First-principles data

## LaAg2Zn10 [P-1], neutral V_Zn (next to 2 Ag, 1 La and 11 Zn), 26-atom cell, chemical potentials of the pure elements
PET-OMat-S (machine-learned potential) results
E_f: 0.83 eV

## VCoPtPd [I-4m2], neutral Pt-on-Pd antisite, 32-atom cell, from the pure elements
PBEsol results
remark: doubtful
E_f: -0.40 eV

## In3Ga2N5 [I-4m2], P_N (next to 4 Ga), on 1 of 25 sublattice sites
r2SCAN results
a: 3.404 angstrom
lattice constant c: 24.39 angstrom
doped-site bond distance d_avg, averaged over the 4 nearest neighbours: 2.261 angstrom
change in average atomic volume: 2.454 %

## Ca2IrRh3 [R-3m]
LDA (VWN) results
density of electronic states g(E) within roughly 0.4 eV on either side of the Fermi level: 1.106 states/eV per atom

## CaCu3S3 [R-3], Pb_Ca, on 1 of 4 sublattice sites
PBEsol results
density of electronic states g(E) within roughly 0.4 eV on either side of the Fermi level: 0.585 states/eV per atom

## Be2Zr [Cmmm]
r2SCAN results
density of electronic states g(E) within roughly 0.4 eV on either side of the Fermi level: 0.630 states/eV per atom

## Sr3Fe2O7 [I4/mmm], H_O (site 1 of 3), on 1 of 28 sublattice sites
PBEsol results
density of electronic states g(E) within roughly 0.4 eV on either side of the Fermi level: 0.298 states/eV per atom
net spin magnetic moment per cell: 25.36 μB
maximum spin magnetic moment on a single atom: 2.725 μB

## Lu5ScAl2N [I4mm]
PBEsol results
density of electronic states g(E) within roughly 0.4 eV on either side of the Fermi level: 0.727 states/eV per atom
G_Hill: 52.57 GPa
modulus of elasticity (Hill average): 128.1 GPa
highest phonon frequency at q = 0 for the cell used in the calculation: 439.4 cm⁻¹
energy of mixing ΔE_mix (reference states: Sc6Al2N and Lu6Al2N, both in space group Fm-3m): 4.273 meV per atom
Hill-averaged Poisson ratio: 0.218